First-principles data

| formula | symmetry | case | method | remark | result |
|---|---|---|---|---|---|
| Ba3Mg2As4 | C2/m | (010) surface, 4.5 Å film | HSE06 hybrid DFT | - | valence band maximum below the vacuum level 2.9 eV |
| rhombohedral Mg4YCu2 intermetallic | R-3m | (10-11) facet, 12.2 Å film | GGA-PBEsol | - | surface energy 1.0 J/m2 |
| trigonal Ir2RhGa6 intermetallic | P-3m1 | neutral Va_{Ir} center, 36-atom cell | OFR2 | - | density of states N(E) averaged over approximately EF ± 0.4 eV 0.429 states/eV per atom |
| orthorhombic MgHfPd2 intermetallic | Cmmm | - | r2SCAN meta-GGA | - | cell volume per atom 17 Å3/atom |
| hexagonal vanadium digermanide (VGe2) | P6_222 | - | OFR2 | doubtful: it includes the strain energy of another functional's geometry | formation energy per atom -0.1 eV/atom |
| Cu4MnTe4 | I-42m | (001) surface, 17.7 Å film | BEEF-vdW | - | vacuum work function 4.8 eV |
| monoclinic InGaSSe | C2/m | P_{S} center, 1 in 6 | DFT-LDA | - | calculated largest Eg near the Fermi energy 0.694 eV; calculated ε(lowest unoccupied) − ε(highest occupied) 0.000 eV |
| tetragonal hafnium titanium carbide (Hf4TiC5) | I4/m | (1 0 0) facet, 14.4 Å film | rev-vdW-DF2 | doubtful: it includes the strain energy of another functional's geometry | surface energy 2.8 J/m2 |